First-principles data

tetragonal MgRhCu₂ (space group I4/mmm, no. 139) was studied in hybrid DFT (HSE06), where its formation energy equals -0.20 eV per atom.
Within DFT (r2SCAN), CsNaLiP (space group R3m) is found to have a volume of 30.7 Å³ per atom.
Cu2In (space group Cmcm) was studied in DFT (PBEsol), where its density of states within about 0.2 eV of the Fermi level equals 0.280 states/eV per atom.
Within DFT (PBEsol), cubic Cu₃NiAl₈ (space group Pm3̄m, no. 221) (remark: without LO-TO splitting) is found to have a highest zone-center phonon of 334 cm⁻¹.
Within r²SCAN+rVV10+SOC, hexagonal LaYNi₄In₂ (space group P6̄m2, no. 187) is found to have a volume of 18.4 Å³ per atom.
tetragonal Y₂ScAg (space group P4mm, no. 99) was studied in HSEsol, where its density of states within about 0.2 eV of the Fermi level equals 1.126 states/eV per atom and its mean Fermi velocity equals 2.752 10⁵ m/s.
tetragonal Cd₂TeSe (space group P4̄m2, no. 115) was studied in DFT (r2SCAN), where its calculated band gap equals 0.91 eV.
CN (space group Pnnm) (+0.5% biaxial strain in the (010) plane) was studied in DFT (PBEsol), where its lowest optical phonon at the zone centre (negative if imaginary) equals 278.4 cm⁻¹, its mean lattice thermal conductivity at 300 K equals 464.4 W/(m K) and its mean lattice thermal conductivity at 300 K with a single isotope of each element equals 474.2 W/(m K).
Within PET-MAD-S 1.6+D3(BJ) (machine-learned potential), trigonal TeAsF (space group P3m1, no. 156) (remark: doubtful: it relaxed to a cell whose proportions differ from the given one's by over 8%) is found to have an elastic constant C44 of 23.03 GPa and a Poisson's ratio (Hill average) of 0.301.
rhombohedral LuZnPO (space group R3̄m, no. 166) was studied in DFT (PBEsol), where its hole mass (harmonic mean over directions) equals 0.339 m_e, its shear modulus (Hill average) equals 62.21 GPa, its Young's modulus (Hill average) equals 157.8 GPa, its elastic constant C11 equals 205.3 GPa and its elastic constant C12 equals 82.72 GPa.
rhombohedral SnZrCl₆ (space group R3̄, no. 148) was studied in PET-OMAD-S (machine-learned potential), where its shear modulus (Hill average) equals 10.12 GPa, its Young's modulus (Hill average) equals 24.52 GPa, its elastic constant C11 equals 26.24 GPa, its elastic constant C12 equals 2.93 GPa, its elastic constant C13 equals 10.67 GPa and its elastic constant C33 equals 29.19 GPa.
Within r²SCAN+SOC, monoclinic Nb₉Fe₂Ru (space group C2/m, no. 12) (+2% (001) biaxial strain, out-of-plane dimension fixed) is found to have a calculated band gap of 0.00 eV.
Within BEEF-vdW, MgHgSe2 (space group I-42d) is found to have a volume of 29.4 Å³ per atom.
orthorhombic Mo₂Sn₃Ge (space group Fmm2, no. 42) was studied in hybrid DFT (HSE06), where its volume equals 19.5 Å³ per atom.
orthorhombic InGa₂AlAs₄ (space group Pmm2, no. 25) (+2.4% (100) biaxial strain, out-of-plane dimension fixed) was studied in SevenNet-0 (machine-learned potential), where its energy relative to the unstrained cell equals 10.68 meV/atom and its mean in-plane stress, positive in tension equals 2.697 GPa.
rhombohedral Ti₂Nb₂Ru (space group R3̄m, no. 166) was studied in DFT (PBEsol), where its elastic Debye temperature equals 335.8 K.